Calculated properties

RPBE//rev-vdW-DF2 run on reaction TiCpCl3* + H* → TiCpCl2* + HCl* on Al-terminated γ-TiAl(110) (remark: may include the slab's own magnetism; probably too high; only an estimate, as no saddle converged) finished: reaction barrier referenced to the separately adsorbed reactants = 1.13 eV
r²SCAN run on SiC (space group F-43m), in tension along [110], other stresses relaxed finished: stored elastic energy at 30% elongation = 744.1 meV atom⁻¹, stored elastic energy at 32.5% elongation = 825.2 meV atom⁻¹, stored elastic energy at 35% elongation = 904.7 meV atom⁻¹, stored elastic energy at 37.5% elongation = 982.1 meV atom⁻¹
r2SCAN+rVV10//rev-vdW-DF2 run on Ir(cyclo[C(CHCH3)CHCHCHCH])(CO)2 adsorbed on Ir(111) (remark: the same calculation in rev-vdW-DF2 missed its lab check) finished: ΔE_f [Ir(s), CH4(g), H2O(g), H2(g) reference] = 8.42 eV
CCSD(T)//PBE0-D3(BJ) run on gas-phase reaction SnMe3(NMe2) → SnHMe3 + MeN=CH2 (remark: not checked against measurements) finished: one-step enthalpic barrier at 298 K = 256.8 kJ mol⁻¹
rev-vdW-DF2 run on one Rh atom on suspended single-layer 1H-TaS2 containing one Ta vacancy (remark: not checked against measurements; a trap on the path costs more to leave; leaving the opening costs more) finished: ΔE‡ for passage through the sheet, relative to the landing site = 0.02 eV
r2SCAN+rVV10 run on β-Si3N4(0001) surface with 6.0 NH2 and 6.0 NH groups per nm², etch step (*N)2(*NH)Si(NH2) + HF(g) + NH3(g) → (*N)2SiF(NH2)···*NH2 + NH3(g) (HF adding across the Si-N back bond (to *NH), with NH3 as the proton's relay), 1.50 nm² surface cell (remark: this method missed its lab check on barriers; a lower path may exist) finished: ΔE‡ relative to the adsorbed state = 1.47 eV, relative energy of the transition state, with the separated reactants as zero = 0.22 eV, reverse activation barrier relative to an intermediate = 0.84 eV, maximum energy climb along the path through desorption, from any state to a later one = 1.47 eV
HSE06 run on monoclinic hafnium oxide (space group P2_1/c, #14), complex of a substitutional lanthanum impurity at the hafnium site and the oxygen vacancy (La_Hf–V_O), O site, CN = 3 (Hf), d_avg = 2.08 Å, M = 1 μB (q = +2), 0 μB (q = +1) finished: ΔQ (+2/+1) = 3.50 amu^½ Å, largest shift in atomic position between the relaxed +2 and +1 charge states = 0.29 Å
LDA run on ZrO2 with the monoclinic P21/c structure, In acceptors on 6.25% of the cation sublattice, O-site vacancies (1.56%) providing charge compensation, in-plane cell vectors of the polar phase's (111) plane scaled by +2% biaxial strain, own orientation of lowest energy, one special quasi-random Zr30In2O63 cell (remark: not checked against measurements) finished: shortest lattice parameter of the pseudocubic cell = 4.933 Å, intermediate-length cell edge in the pseudocubic setting = 5.087 Å, maximum pseudocubic lattice parameter = 5.296 Å
r2SCAN+rVV10 run on hydrogenated a-SiC containing 42 atom % H (Si40C44H60 supercell), reaction Si-C + HF → Si-F + H-C of one molecule with one Si-C bond, for cleavage of one typical Si–C bond of length 1.95 Å, Si center bound to 1 H and 3 C, departing C bound to 4 Si, angles at C of 108°, 109° and 110° to the bond (remark: this method missed its lab check on reaction energies; the glass is a bond-switching model) finished: ΔG of reaction at 25 °C, 1 bar per gas = -0.27 eV, ΔG of reaction at 400 °C, 1 bar per gas = 0.33 eV, ΔG of reaction at 900 °C, 1 bar per gas = 1.11 eV
r2SCAN+rVV10 run on isolated Au atom on substrate-free single-layer h-BN with a 21.8° misorientation tilt boundary of pentagons and heptagons having homonuclear B-B bonds, at the first-order saddle point of the penetration path finished: height above the mid-plane of the sheet = -0.52 Å, electrons lost by Au according to Bader charge analysis = -0.38 e, Hirshfeld magnetic moment of Au = 0.24 μB, total spin moment M_tot = 1 μB, d_min(Au–B) = 2.00 Å, d_min(Au–N) = 2.04 Å
LAK ΔSCF on r2SCAN geometries run on W(001)/orthorhombic Hf0.5Zr0.5O2/W(001) stack with 6.0 extra O atoms per nm², added O atom (bonded to 6 W at 1.96 to 2.52 Å; 3.0 Å into the electrode from the electrode's outer plane that the polarization points towards) at interstitial O (3.0 Å into the electrode from the electrode's outer plane that the polarization points towards) in a stack (remark: atoms' shifts narrowly missed their lab check; one small model of the interface; the stack has a lower, rebuilt form) finished: E_B(O 1s) relative to E_F, calibrated to one measured peak = 532.20 eV
scalar-relativistic Hartree-Fock run on isolated system of one neutral argon atom and one neutral lutetium atom, lowest-lying state found, central collision (b = 0), energy in the centre-of-mass frame (remark: not checked against measurements) finished: distance of closest approach at 1 eV = 2.568 Å, distance of closest approach at 3 eV = 2.125 Å, distance of closest approach at 10 eV = 1.758 Å, distance of closest approach at 30 eV = 1.439 Å, distance of closest approach at 100 eV = 1.094 Å, distance of closest approach at 300 eV = 0.831 Å
rev-vdW-DF2 run on in-layer Se interstitial in free-standing GaSe monolayer (remark: not checked against measurements) finished: binding energy of the free neutral atom to the sheet (positive if bound) = 2.15 eV
a collision-limit estimate on ωB97M-V//PBE0-D3(BJ) run on the gas-phase reaction SeFCl → SeCl + F (remark: not checked against measurements) finished: log₁₀ of the upper-bound high-pressure-limit rate coefficient in s⁻¹ at 200 °C = -20.1, log₁₀ of the upper-bound high-pressure-limit rate coefficient in s⁻¹ at 300 °C = -13.8, log₁₀ of the upper-bound high-pressure-limit rate coefficient in s⁻¹ at 400 °C = -9.4
r2SCAN-D4/SMD//B3LYP-D4 with no outer waters and a literature proton hydration energy run on dissociation C2H7NO ⇌ C2H6NO⁻ + H⁺ in water, ligand, in any protonation state: ethanolamine (remark: the same calculation in ωB97M-V/SMD missed its lab check; the method's mean absolute error on like measurements is 3.4 log units) finished: pKa (25 °C) = 24.9
PBEsol run on alpha-alumina (space group R-3c, #167), substitutional rhodium impurity at the aluminum site (Rh_Al), charge state q = 0 finished: nearest-neighbor Rh–O distance (6 O atoms) = 2.01 Å, Rh–O bond-stretching stiffness for each of the 6 O atoms closest to Rh = 12.3 eV/Å²
rev-vdW-DF2//r2SCAN+rVV10 run on otherwise H-covered Si(001)-2×1 with unrebonded SB steps, reaction H2O(g) → OH* + H* (dissociative adsorption) at two neighbouring atoms of a step's edge (bare Si and bare Si), 4.73 nm² cell (remark: not checked against measurements) finished: E_ads before reaction (negative = bound) = -0.99 eV, energy of the product relative to the separated reactants = -2.84 eV
ωB97M-V//ωB97X-D3(BJ) run on the gas-phase dissociative electron attachment e⁻ + WOBr4 → WBr4⁻ + O (remark: not checked against measurements; unsure, as CCSD(T) disagrees) finished: thermochemical threshold at 0 K = 3.14 eV
PBEsol + dilute-defect thermodynamics run on Al3Zr4 (space group P6/mmm, #191), zirconium vacancy (V_Zr), Zr 2d site (remark: not checked against measurements) finished: effective E_f of the defect in stoichiometric material at low T = 3.61 eV
scalar-relativistic r2SCAN run on isolated system of one neutral strontium atom and one neutral barium atom, lowest-energy electronic state found finished: HOMO level at 0.8 Å separation = -3.09 eV, HOMO level at 0.9 Å separation = -3.05 eV, HOMO level at 1 Å separation = -3.02 eV, HOMO level at 1.1 Å separation = -3.14 eV, HOMO level at 1.2 Å separation = -3.28 eV, HOMO level at 1.3 Å separation = -3.09 eV
ωB97M-V//ωB97X-D3(BJ) run on gas-phase ion-pair dissociation e⁻ + WHF5 → WF5⁺ + H⁻ + e⁻ (remark: not checked against measurements) finished: thermochemical threshold at 0 K = 10.33 eV
r²SCAN run on amorphous HfSiO4 with one added Ir atom, charge state +3, E_F at midgap, averaged over the lowest-energy site of each cell (remark: not checked against measurements; a learned potential made the glass) finished: solution energy referenced to bulk Ir = 5.40 eV, dissolution energy with respect to a free Ir atom = -1.71 eV
HSE06 run on La_Hf substitutional defect in an Pt(111)/amorphous HfO2/Pt(111) metal-insulator-metal stack, site in the amorphous HfO2 film with 7 O bonds, 8.9 Å from the electrode's outermost plane at interface 2, 9.9×10¹³ cm⁻² (remark: one site in one model; includes a wider rearrangement of the stack; run without spin; a hybrid's energy for a metal is a doubtful reference; not checked against measurements) finished: E^f(E_F = E_F,electrode) with μ_La from dhcp La and μ_Hf from hcp Hf = 0.01 eV
LAK ΔSCF on r2SCAN geometries run on a-HfO2/a-SiO2 MIM structure (TiN(001) electrodes, added O dose of 1.7 × 10¹⁴ atoms/cm²), Ti atom (bonded to 1 O at 1.70 Å and 5 N at 2.13 to 2.47 Å; bonded to the added O; 0.3 Å outside the electrode's outer plane against the amorphous SiO2) at interstitial O (2.0 Å into the amorphous SiO2 from the electrode's outer plane) in a stack (remark: atoms' shifts narrowly missed their lab check; one small model of the interface) finished: Ti 2p binding energy shift with respect to the same atom without the defect = 0.61 eV